Simulation summary

| formula | system | functional | remark | ΔBE(Cu 2p3/2) vs. the substrate peak [eV] |
|---|---|---|---|---|
| pristine Cu2O(111) | surface Cu atom (bonded to 2 H and O, and to Si of the adsorbate; 0.3 Å below the adsorbate-free surface's top heavy atom) beside reacted SiH3(NiPr2) (split into C6H16NSi (on Cu and O) and H (on Cu)), adsorption density 0.81 nm⁻² | HSE06 ΔSCF on r2SCAN+rVV10 geometries | its lab check passed, but had no case like this; another termination may be more stable; the surface is metastable, as it has a lower form; includes a rearrangement of the slab; other products may be lower; less sure for a transition metal in a compound | 0.74 |